First-principles data

r2SCAN run on lautite (CuAsS), substitutional Pb impurity at the As site, 1 in every 16 substituted finished: substitution energy = 0.1 eV
SG4 run on Cu3NbSe3Te [R3m], Sb substituting for Te, 1 in 4 finished: substitution energy = 1.5 eV
optB86b-vdW run on monoclinic Ag1 Nb3 O8 [Cm, monoclinic], substitutional As impurity at the O site (site 7 of 8), 1 in every 24 substituted (remark: doubtful: it includes the strain energy of another functional's geometry) finished: substitution energy = 6.9 eV
r2SCAN run on rhombohedral In1 K1 O2 [R-3m, rhombohedral], substitutional Zn impurity at the In site, 1 in every 7 substituted finished: substitution energy = 2.9 eV
r2SCAN run on cubic Sb1 Ti3 [Pm-3n, cubic], substitutional Sn impurity at the Sb site, 1 in every 8 substituted finished: substitution energy = 0.4 eV
PBEsol run on rhombohedral Cd2 S5 Se2 Zn5 [R3m, rhombohedral], substitutional Sb impurity at the S site (site 4 of 5), 1 in every 15 substituted finished: substitution energy = 3.0 eV
PET-OMAD-S+D3(BJ) (machine-learned potential) run on trigonal Hf1 Pt1 S6 Sn1 [P3m1, trigonal], substitutional Pb impurity at the Sn site, 1 in every 4 substituted (remark: doubtful: it relaxed to a cell whose proportions differ from the given one's by over 8%) finished: substitution energy = 1.5 eV
AM05 run on cubic La1 O6 Os1 Rb2 [Fm-3m, cubic], substitutional Ba impurity at the La site, 1 in every 4 substituted (remark: doubtful: it includes the strain energy of another functional's geometry) finished: substitution energy = 2.5 eV